First-principles data

Crystal & System & Method & Remark & Result \\
\hline
amorphous SiO$_{2}$ with 4.1 OH/nm² & bis(2,4-dimethylpentadienyl)ruthenium adsorbed on a full inhibitor layer of bis(dimethylamino)dimethylsilane (bound by SiMe2(NMe2)2 + H* → SiC4H12N* + C2H7N; 2.1 per nm²), surface cell area 1.45 nm² & transition-state theory on ωB97M-V//r²SCAN+rVV10 & not checked against measurements; one patch of a glass that a learned potential made; the slab has a lower form; with estimated vibrations & Arrhenius activation energy of molecular desorption (250 °C) 0.87 eV; log10 of the rate constant of molecular desorption in s⁻¹ (150 °C) 8.5; log10 of the rate constant of molecular desorption in s⁻¹ (250 °C) 10.5; log10 of the rate constant of molecular desorption in s⁻¹ (350 °C) 11.9 \\
a-Si$_{3}$N$_{4}$ surface bearing 4.3 NH$_{2}$ groups and 4.3 NH groups per nm² & bis(cyclopentadienyl)dihydridomolybdenum adsorbed on a full inhibitor layer of acetylacetone (enol) (bound by Hacac + NH2* → C5H7O2* + NH3; 3.4 per nm²), less one molecule per cell,, surface cell area 1.16 nm² & transition-state theory on rev-vdW-DF2//r²SCAN+rVV10 & not checked against measurements; one patch of a glass that a learned potential made; the slab has a lower form; with estimated vibrations & Arrhenius activation energy of molecular desorption (250 °C) 0.55 eV; log10 of the rate constant of molecular desorption in s⁻¹ (150 °C) 10.4; log10 of the rate constant of molecular desorption in s⁻¹ (250 °C) 11.7; log10 of the rate constant of molecular desorption in s⁻¹ (350 °C) 12.5 \\
Ru(0001) (clean surface) & HfCl4 adsorbed on a full inhibitor layer of benzaldehyde (bound by benzaldehyde → C7H5O* + ½ H2; 2.5 per nm²), less one molecule per cell,, surface cell area 1.57 nm² & transition-state theory on r²SCAN+rVV10 & not checked against measurements; with estimated vibrations & Arrhenius activation energy of molecular desorption (250 °C) 1.57 eV; log10 of the prefactor of molecular desorption in s⁻¹ (250 °C) 17.6; log10 of the rate constant of molecular desorption in s⁻¹ (150 °C) -1.1; log10 of the rate constant of molecular desorption in s⁻¹ (250 °C) 2.4; log10 of the rate constant of molecular desorption in s⁻¹ (350 °C) 4.9 \\
W(110) (clean surface) & pentakis(dimethylamido)tantalum adsorbed on a full inhibitor layer of acetylacetone (enol) (bound by Hacac → C5H7O2* + ½ H2; 2.7 per nm²), surface cell area 1.48 nm² & transition-state theory on r²SCAN+rVV10 & not checked against measurements; with estimated vibrations & Arrhenius activation energy of molecular desorption (250 °C) 0.72 eV; log10 of the prefactor of molecular desorption in s⁻¹ (250 °C) 19.6; log10 of the rate constant of molecular desorption in s⁻¹ (150 °C) 11.0; log10 of the rate constant of molecular desorption in s⁻¹ (250 °C) 12.7 \\
bare a-Al$_{2}$O$_{3}$ & methoxo(methyl)bis(methylcyclopentadienyl)hafnium adsorbed, surface cell area 1.11 nm² & transition-state theory on optB88-vdW//r²SCAN+rVV10 & not checked against measurements; one patch of a glass that a learned potential made; the adsorbed molecule has a nearly broken bond & Arrhenius activation energy of molecular desorption (250 °C) 2.72 eV; log10 of the rate constant of molecular desorption in s⁻¹ (150 °C) -11.6; log10 of the rate constant of molecular desorption in s⁻¹ (250 °C) -5.3; log10 of the rate constant of molecular desorption in s⁻¹ (350 °C) -1.2; log10 of the rate constant of molecular desorption in s⁻¹ (450 °C) 1.8 \\
clean (100) surface of TiN & MoO2Br2 adsorbed, surface cell area 1.16 nm² & transition-state theory on optB88-vdW//r²SCAN+rVV10 & not checked against measurements & Arrhenius activation energy of molecular desorption (250 °C) 4.25 eV; log10 of the rate constant of molecular desorption in s⁻¹ (150 °C) -31.9; log10 of the rate constant of molecular desorption in s⁻¹ (250 °C) -22.2; log10 of the rate constant of molecular desorption in s⁻¹ (350 °C) -15.7; log10 of the rate constant of molecular desorption in s⁻¹ (450 °C) -11.0 \\
Mo(110) (clean surface) & MoCl5 adsorbed on a full inhibitor layer of phenol (bound by phenol → C6H5O* + ½ H2; 2.6 per nm²), surface cell area 1.54 nm² & transition-state theory on rev-vdW-DF2//r²SCAN+rVV10 & not checked against measurements; each molecule is taken to wait as the bound ion; the adsorbed precursor is ionized, so this holds only at about one per cell; with estimated vibrations & Arrhenius activation energy of molecular desorption (400 °C) 1.09 eV; log10 of the rate constant of molecular desorption in s⁻¹ (250 °C) 6.3; log10 of the rate constant of molecular desorption in s⁻¹ (400 °C) 8.7; log10 of the rate constant of molecular desorption in s⁻¹ (550 °C) 10.2 \\